{"compound": "a 3-atom Bi cluster on bare Si(100), with buckled dimers (p(2×2))", "system": "lowest flat-lying form", "method": "r2SCAN+rVV10", "closest Bi···Bi contact within the cluster [Å]": 3.34, "d_min to surface Si [Å]": 2.69, "sum of the Bader charges of the cluster atoms [e]": 0.20, "net spin magnetization of the cluster by Hirshfeld partitioning [μ_B]": 0.8, "energy to detach the cluster from the support with its shape held frozen (positive if bound) [eV]": 7.71}
{"compound": "a 5-atom Bi cluster on Ru(0001), with a full layer of H in fcc hollows", "system": "lowest heaped or upright form", "method": "r2SCAN+rVV10", "closest Bi···Bi contact within the cluster [Å]": 3.06, "d_min to surface H [Å]": 2.68, "sum of the Bader charges of the cluster atoms [e]": 1.08, "net spin magnetization of the cluster by Hirshfeld partitioning [μ_B]": 0.0, "energy to detach the cluster from the support with its shape held frozen (positive if bound) [eV]": 4.59}
{"compound": "Bi_2 cluster on the clean InP(110) surface", "system": "energetically preferred flat adsorption geometry", "method": "r2SCAN+rVV10", "closest Bi···Bi contact within the cluster [Å]": 2.97, "d_min to surface P [Å]": 2.77, "sum of the Bader charges of the cluster atoms [e]": 0.23, "net spin magnetization of the cluster by Hirshfeld partitioning [μ_B]": 0.0, "energy to detach the cluster from the support with its shape held frozen (positive if bound) [eV]": 2.30}
{"compound": "adsorbed Bi 4-mer on O-modified W(110) (2×1 adlayer, θ = 1/2, threefold-coordinated sites)", "system": "most favorable stacked or standing-up configuration", "method": "r2SCAN+rVV10", "closest Bi···Bi contact within the cluster [Å]": 2.99, "d_min to surface W [Å]": 2.96, "sum of the Bader charges of the cluster atoms [e]": 0.28, "net spin magnetization of the cluster by Hirshfeld partitioning [μ_B]": 0.0, "energy to detach the cluster from the support with its shape held frozen (positive if bound) [eV]": 3.60}